DFT results

[BEEF-vdW] tetragonal Cu1 Eu1 O1 Se1 (P4/nmm), (100) face, slab thickness = 5.9 Å: workfunction = 4.62 eV
[PBEsol] Ni3Cu7 (C2/m), (010) surface, 7.1 Å film: workfunction = 4.86 eV
[r2SCAN+SOC] Ta8Zn (I4/mmm), (110) surface, 13.6 Å film: workfunction = 4.92 eV
[HSE06] tetragonal Al2 Au2 Sr1 (I4/mmm), (100) face, slab thickness = 4.3 Å: workfunction = 3.50 eV
[LDA] Ni4 Pd1, (110) thin film, approximately 8 Å thick, {210} in cubic notation: workfunction = 4.44 eV
[HSE06] V3Co7 (C2/m), (100) surface, 18.6 Å film (remark: doubtful: the cells may be in different spin or electronic states, so their differences needn't come from the stated change): workfunction = 3.75 eV
[PBEsol] Mg5Ag4Zn (P4/mmm), (110) surface, 9.4 Å film (remark: doubtful): workfunction = 4.04 eV
[HSE06] tetragonal Nb1 V5 W4 (P4/mmm), (110) face, slab thickness = 8.6 Å: workfunction = 4.86 eV
[PBEsol] Co1 Ge1 Mo1, (001) thin film, around 14 Å in thickness, indices relative to the ordered structure's axes: workfunction = 4.46 eV
[r2SCAN] Y2RuFe3 (P63/mmc), (10-10) surface, 4.4 Å film: workfunction = 2.84 eV
[WC] tetragonal Nb1 O4 V1 (I41/a), (001) face, slab thickness = 5.1 Å: workfunction = 4.60 eV
[LDA] As1 Au1 Te1, (010) thin film, film thickness ~8 Å, plane indexed on the ordered lattice, P replacing the outermost As atoms: workfunction = 4.86 eV
[PBEsol] hexagonal Fe6 Ge6 Mn1 (P6/mmm), (10-11) face, slab thickness = 11.3 Å: workfunction = 4.68 eV
[HSE06] tetragonal Al8 Cr1 (I4/mmm), (001) face, slab thickness = 3.9 Å: workfunction = 4.50 eV
[PBEsol] trigonal Al3 Nb1 Ru6 Ti2 (P-3m1), (10-10) face, slab thickness = 7.4 Å: workfunction = 4.23 eV
[rVV10] monoclinic Se3 Sn2 Te1 (Pm), 2D slab, 1-layer (remark: doubtful): workfunction = 5.58 eV